DFT results

Task: estimate the RPBE//r2SCAN+rVV10 result for the reaction H* + H* → H2(g) (recombinative desorption; both atoms leave one Si atom) with both atoms from the first of two neighbouring top atoms that aren't dimerised (SiH-H and GeH-H) on Si(001) surface with a 2×1 surface unit cell and H termination (in-plane supercell area 2.36 nm²) (remark: r2SCAN+rVV10 missed its lab check on barriers).
Answer: E$_{act}$ 1.89 eV and barrier for the back reaction of the adsorbed products 0.22 eV

Q: What does rev-vdW-DF2//r2SCAN+rVV10 give for the reaction O-H* + SiH3Cl → O-SiH2Cl* + H2 on OH-terminated amorphous SiO$_2$ (4.1 OH nm⁻²) (in-plane cell area 1.45 nm²) (remark: r2SCAN+rVV10 missed its lab check on barriers; one patch of a glass that a learned potential made; the slab has a lower form)?
A: The surface reaction barrier starting from the adsorbed state is 1.19 eV and the transition-state level, with the zero of energy at the separated reactants is 0.67 eV.